{"formula": "α-Sn", "measured": "a = 6.489 Å (alpha)", "xc": "LAK", "unit-cell edge length a [Å]": 6.738}